Calculated properties

1. zinc- and tin-codoped wurtzite GaN, with 4.17% and 4.17% of cation sites occupied, respectively, cell and ions relaxed to zero stress, single Ga₄₄Zn₂Sn₂N₄₈ SQS cell: HSE06 on r2SCAN+rVV10 geometries (remark: this method missed its lab check) theoretical electronic band gap (counting any defect levels) 2.9 eV
2. magnesium- and titanium-codoped wurtzite GaN, with 16.7% and 16.7% of cation sites occupied, respectively, (0001) film, biaxial strain ε = +2%, one quasi-random cation arrangement in a Ga₃₂Mg₈Ti₈N₄₈ cell: PBEsol (remark: the same calculation in HSE06 missed its lab check) theoretical electronic band gap (counting any defect levels) 1.6 eV
3. Al/W co-substituted Pca2₁ Hf₀.₅Zr₀.₅O₂ (Al on 6.25% of cation sites, W on 3.12% of cation sites), cell and ions relaxed to zero stress, single Zr₁₅Hf₁₄Al₂WO₆₄ SQS cell: HSE06 on r2SCAN+rVV10 geometries (remark: not checked against measurements) theoretical electronic band gap (counting any defect levels) 4.0 eV
4. tetragonal (P42/nmc) phase of Hf₀.₅Zr₀.₅O₂ with cation-site Al on 3.12% of cation sites and anion-site H on 1.56% of anion sites, cell and ions relaxed to zero stress, single Zr₁₆Hf₁₅AlO₆₃H SQS cell: PBEsol (remark: not checked against measurements) theoretical electronic band gap (counting any defect levels) 4.2 eV